Formula & Space group & Case & Functional & Remark & Result \\
\hline
aqueous-phase attack of the HF$_2$⁻ ion that cleaves the Si–N bond of Si(NHSiH$_3$)$_3$-NH$_2$ (a cluster representing silicon nitride) & - & explicit solvation by 3 further H2O, 1 mol dm⁻³ etchant, by an associative mechanism & ωB97M-V/C-PCM//B3LYP-D4 & this method missed its lab check; the change with temperature is unreliable; ωB97M-V's Si-N barriers are far below those from measured etch rates & per-bond log10 TST rate (rate in s⁻¹) for 1 M etchant at T = 80 °C 3.7 \\
amorphous In-Ga-Zn oxide (In:Ga:Zn = 3:1:2) & - & 11 non-hydroxyl O atoms (those within 4 Å of the defect) at interstitial H (charge +1; as a hydroxyl; nearest metals Zn at 2.3 Å, Zn at 2.5 Å, Zn at 2.5 Å, In at 2.6 Å and In at 2.7 Å) & r2SCAN meta-GGA & not checked against measurements; a learned potential made the glass; without the cell's charged background, about 0.2 eV higher per unit of positive charge & mean O 1s ΔBE (initial state, same atoms, defective minus defect-free) -0.03 eV \\
native oxide of molybdenum, modeled as amorphous MoO$_3$ with 4.1 OH per nm² & - & reaction MoOCl4 → MoOCl3* + Cl*, surface cell area 1.46 nm² & HSE06-D3(BJ)//r2SCAN+rVV10 & not checked against measurements; one patch of a glass that a learned potential made & reaction energy with the products still adsorbed, referenced to the separated reactants -0.93 eV \\
MeOH adsorbed on fluorinated monoclinic ZrO2(-111), with 18.0 F per nm² & - & coverage 0.75 × 10¹⁴ cm⁻², molecular state & rev-vdW-DF2//r2SCAN+rVV10 & not checked against measurements; the surface is metastable, as it has a lower form; a bond of the surface opens & adsorption energy, negative when adsorption is favourable -1.12 eV \\
am-InGaZnO$_4$ & - & In atom (with a share of the trapped electrons; neighbours O at 2.11, 2.12, 2.26 and 2.41 Å; nearest metal Ga at 2.64 Å; 4.52 Å from the defect) at interstitial H (charge -1; as a hydroxyl; nearest metals Ga at 2.4 Å, Zn at 2.6 Å, In at 2.8 Å, Ga at 3.1 Å and Zn at 3.3 Å) & r2SCAN ΔSCF & not checked against measurements; a learned potential made the glass; metals trap two of the electrons, and in HSE06 such forms are almost never as stable as charge +1; includes a lasting rearrangement of the glass; without the cell's charged background, about 0.2 eV higher per unit of positive charge & XPS chemical shift ΔE$_b$ of the In 3d level relative to its mean in the defect-free film -0.30 eV \\
amorphous SiO$_2$ film surface with an areal OH density of 4.1/nm² & - & reaction O-H* + MoO2Cl2 → O-MoO2Cl* + HCl at a full inhibitor layer of bis(dimethylamino)dimethylsilane (bound by SiMe2(NMe2)2 + H* → SiC4H12N* + C2H7N; 2.1 per nm²), 1.45 nm² surface unit cell, gas-phase pressure of 10 Pa & transition-state theory on rev-vdW-DF2//r2SCAN+rVV10 & not checked against measurements; one patch of a glass that a learned potential made; the slab has a lower form; with estimated vibrations & E$_a$(from adsorbed state, 400 °C) in the Arrhenius rate law 0.94 eV; lg(k/s⁻¹) for the reaction starting from the adsorbed state, 400 °C 6.2; log10 of the back-reaction rate constant in s⁻¹ at 400 °C 11.1; log10 of the probability of reaction per gas-surface collision at 400 °C -6.1 \\
anatase TiO$_2$ & - & Co substituting for Ti (Co$_\text{Ti}$), minimum-energy configuration at every charge state & r2SCAN meta-GGA & the supercell may bias an open shell's anisotropy; not checked against measurements & slope of defect formation energy vs. (001) biaxial tensile strain, charge state -1, Fermi level at VBM -50 meV/%; rate of change of the formation energy with uniaxial-stress tensile strain along [100], q = -1, Fermi energy at the valence band edge, lowest value over orientations -36 meV/%; maximum strain derivative of the defect formation energy over orientations, uniaxial tension along [100], charge state -1, Fermi level at the VBM -4 meV/% \\
4H-SiC & - & Ga substituting for Si (Ga$_\text{Si}$), Wyckoff 2b site, 4-fold coordinated by C, mean neighbour distance 1.89 Å & r2SCAN meta-GGA & - & unpaired electron number in the q = 0 state 1; unpaired electron number in the q = -1 state 0.0 \\
Sc on the Hf sublattice at the 180° domain boundary on (100) in polar orthorhombic Hf$_{0.5}$Zr$_{0.5}$O$_2$ (Pca2_1, No. 29) & - & with the tetragonal pattern reversed and the polar layers in register, cations ordered in planes that alternate along c, charge -1, defect at (0, 0, 0) of the non-polar parent's cell, one defect per 51 Å² of wall, wall moving with oxygen crossing the cation plane & r2SCAN on r2SCAN+rVV10 geometries & not checked against measurements & domain-wall motion barrier without the defect, for the same wall area 0.105 eV \\
a-In–Ga–Zn–O with cation ratio In:Ga:Zn = 4:2:3 & - & O atom (bonded to 1 In and 2 Ga at 1.84 to 2.33 Å), melt-quench model no. 1, without defects & r2SCAN with semicore states & such values missed their lab check; a learned potential made the glass & nuclear quadrupole coupling constant C_Q of ¹⁷O 5.57 MHz \\
the gas-phase dissociation SiF3(OPh) → SiF3 + OPh & - & - & PBE0-D3(BJ)//ωB97X-D3(BJ) & not checked against measurements & bond dissociation energy (BDE) at 0 K 4.33 eV \\
GeAsSe & Pnna & interstitial B & DD-RSH-CAM & a lower state may be missing; this method missed its lab check & minimum stable charge state -1 e \\
zincite (ZnO) & - & Au substituting for Zn (Au$_\text{Zn}$), charge 0, spin 1/2, about Cs symmetry, nucleus: O with 4 Zn at 1.98 Å, 3.23 Å from the atom with the most spin & r2SCAN on HSE06 geometries & rough, as it's sensitive to the k-mesh; in a test radical the isotropic part was over 25% off the all-electron value & ¹⁷O A$_{iso}$ -7.90 MHz; ¹⁷O anisotropic hfi parameter (A∥ − a)/2 -1.25 MHz \\
a 6-atom W cluster on bare TiC(100) & - & lowest form found, unreacted with the surface & r2SCAN+rVV10 & this method missed its lab check & per-atom dissociation energy of the supported cluster into isolated adatoms 1.29 eV; E$_{detach}$ (one atom to an isolated adatom) 1.79 eV; formation energy per metal atom (reference: bulk metal) 2.03 eV; E$_b$ = (E$_{slab}$ + n E$_{atom}$ − E$_{cluster}$/slab)/n 6.32 eV; splitting energy into 4-atom + 2-atom adsorbed clusters 2.66 eV \\
tetragonal (P42/nmc) Hf0.5Zr0.5O2 with Gd on 6.25% of the cation sites and compensating vacancies on 1.56% of the O sites & - & clamped to the polar phase's (001) plane at 0% biaxial strain, in its own lowest orientation, one quasi-random Hf15Zr15Gd2O63 cell & DFT-LDA & not checked against measurements & pseudocubic short-axis length 5.015 Å; intermediate pseudocubic lattice parameter 5.040 Å; maximum pseudocubic lattice parameter 5.213 Å \\
amorphous indium-zinc oxide (1:1 In:Zn) & - & Zn atom (bonded to 4 O at 1.91 to 2.07 Å) (the lower in coupling of 2 such), melt-quench model no. 4, without defects & HSE06 on r2SCAN geometries & such values missed their lab check; a learned potential made the glass; the sign means little, as η is near 1 & ⁶⁷Zn quadrupolar coupling constant C_Q 18.3 MHz \\
wet-etch reaction in which aqueous HF$_2$⁻ breaks the Si-Si bond of silicon modeled as a SiH$_2$(OH)-SiH$_3$ cluster & - & explicit solvation by 3 further H2O, 1 mol dm⁻³ etchant, by an associative mechanism & PBE0-D3(BJ)/SMD//B3LYP-D4 & this method missed its lab check & ΔG‡ at 25 °C (maximum rise in G from the reactants or any prior minimum) 63.5 kJ/mol; per-bond log10 TST rate (rate in s⁻¹) for 1 M etchant at T = 25 °C 1.7 \\
one iridium atom on free-standing graphene with a six-atom hole (one ring) whose 6 rim atoms are replaced by oxygen & - & - & rev-vdW-DF2 on r2SCAN+rVV10 geometries & the same calculation in r2SCAN+rVV10 missed its lab check; a lower state that displaces an atom of the sheet isn't counted & adsorption energy at the most stable site, relative to the isolated atom (positive = bound) 2.27 eV; energy of the most strongly bound site measured from the adatom state on the pristine sheet -0.77 eV \\
pre-reaction complex of the gas-phase protolysis WOF$_4$ + CH$_3$OH → WO(CH$_3$O)F$_3$ + HF & - & multiplicity: singlet & ωB97X-D3(BJ) & - & length of the W–F bond that is cleaved in the reaction 1.87 Å; MBO(W–F) for the bond broken during the reaction 0.96; length of the H–O bond that is cleaved in the reaction 0.97 Å; MBO(H–O) for the bond broken during the reaction 0.94; W–O distance (bond formed in the reaction) 2.35 Å; Mayer bond order of the W–O bond formed in the reaction 0.26 \\
gas-phase reaction Bi(OMe)3 → Bi(OMe)2 + OMe & - & - & a collision-limit estimate on ωB97M(2)//PBE0-D3(BJ) & not checked against measurements & log10(k∞,max/s⁻¹) at 200 °C -11.2; log10(k∞,max/s⁻¹) at 300 °C -5.9; log10(k∞,max/s⁻¹) at 400 °C -2.2 \\
tetragonal P42/nmc Hf$_{0.5}$Zr$_{0.5}$O$_2$ & - & epitaxially strained to the (001) plane of the polar phase at -3% biaxial strain, in its own lowest-energy orientation, single Hf$_{16}$Zr$_{16}$O$_{64}$ SQS & DFT-LDA & not checked against measurements & pseudocubic short-axis length 4.847 Å; intermediate pseudocubic lattice parameter 5.042 Å; maximum pseudocubic lattice parameter 5.151 Å \\
wurtzite Zn0.67Mg0.33O with La on 8.33% of the cation sites and compensating vacancies on 4.17% of the cation sites & - & stress-free, one quasi-random Zn26Mg16La4O48 cell & HSE06 hybrid DFT & the same calculation in r2SCAN+rVV10 missed its lab check & high-frequency dielectric constant perpendicular to the c axis 3.37; ε$_{zz}$^∞ (z ∥ c) 3.43 \\
bare hexagonal La2O3(0001) & - & Cl atom (in ClMoO2; bonded to Mo) of the adsorbed product of the step MoO2Cl2 → MoO2Cl* + Cl*, coverage 0.83 per nm² & PBEsol ΔSCF on r2SCAN+rVV10 geometries & its lab check passed, but had no case like this; the product may have lower forms; a little less sure, as it converged slowly & Cl 2p3/2 binding energy (referenced to the vacuum level of the adsorbate-free surface, calibrated to one measured line) 202.76 eV \\
gas-phase reaction Al(Me-amd)(CH3)2 → Al(CH3NC(CH3)NCH2)(CH3)2 + H & - & Me-amd: N,N'-dimethylacetamidinate & a collision-limit estimate on ωB97M-V//PBE0-D3(BJ) with Lindemann falloff & not checked against measurements & log10 of the upper-bound rate coefficient in s⁻¹ (300 °C, 100 Pa N$_2$ buffer gas) -16.7 \\